Simulation summary

## magnesium metagermanate ilmenite, cobalt substituting for magnesium, 1 out of 8
PBEsol results
net spin moment of the cell: 3 μB
largest spin moment on one atom: 2.498 μB

## spinel CdRh2O4, neutral rhodium on the cadmium site, supercell of 28 atoms
r²SCAN results
net spin moment of the cell: 3 μB
largest spin moment on one atom: 2.026 μB

## LaMnSbO6 (P312, #149), neutral native antimony interstitial, supercell of 27 atoms
TASK results
net spin moment of the cell: 14 μB
largest spin moment on one atom: 4.317 μB

## 3R β-CuCNS, boron substituting for carbon, 1 out of 13
LDA results
remark: doubtful
net spin moment of the cell: 0.000 μB
largest spin moment on one atom: 0.000 μB

## NaCaVO4 (Cmcm), Mo substituting for V, 1 in 4
r²SCAN results
net spin moment of the cell: 1 μB

## zinc metagermanate ilmenite, silver substituting for germanium, 1 out of 8
PBEsol results
net spin moment of the cell: 1 μB
largest spin moment on one atom: 0.344 μB

## RbKAuP (Ama2), Si substituting for P, 1 in 8
LDA results
net spin moment of the cell: 0.997 μB
largest spin moment on one atom: 0.403 μB

## Föppl-structure lithium peroxide, hafnium substituting for lithium (site 2 of 2), 1 out of 16
PBEsol+SOC results
net spin moment of the cell: 3.003 μB
largest spin moment on one atom: 0.369 μB
largest orbital moment on one atom, in size: 0.005 μB

## delafossite LaCuO2, arsenic substituting for copper, 1 out of 8
PBEsol+U results
net spin moment of the cell: 2 μB

## PtGeS2Se (C2/m, #12), phosphorus substituting for sulfur (2-fold site), 12.5% P doping
r²SCAN results
net spin moment of the cell: 1 μB
largest spin moment on one atom: 0.449 μB

## Cd3ZnSe2Te2 (Amm2, #38), neutral tellurium on the zinc site, supercell of 32 atoms
r²SCAN results
net spin moment of the cell: 2 μB
largest spin moment on one atom: 0.666 μB

## 2H-cuprous aluminate, platinum substituting for copper, 1 out of 8
HLE17 results
net spin moment of the cell: 0.926 μB
largest spin moment on one atom: 0.328 μB

## WCl3Br (C2/m, #12), tellurium substituting for bromine, 1 out of 6
HSE06+D3(BJ) results
remark: doubtful
net spin moment of the cell: 1 μB

## Ba4PBiO (I4mm), neutral P vacancy, 35-atom cell
PBEsol results
remark: doubtful
net spin moment of the cell: 0.235 μB
largest spin moment on one atom: 0.007 μB

## LaTaO4 (Cmc21), Ba substituting for La, 1 in 4
r²SCAN results
net spin moment of the cell: 1 μB
largest spin moment on one atom: 0.489 μB

## aluminum oxide (Al2O3) (Pm, #6), nitrogen substituting for oxygen (site 8 of 9), 1 out of 18
r²SCAN results
net spin moment of the cell: 1 μB
largest spin moment on one atom: 0.639 μB